* non-crystalline InGaZnO<sub>4</sub>, Zn atom (bonded to 4 O at 1.93 to 2.10 Å), defect-free, quenched sample 4: r²SCAN with semicore states (remark: such values missed their lab check; a learned potential made the glass) ⁶⁷Zn quadrupolar coupling constant C_Q -18.8 MHz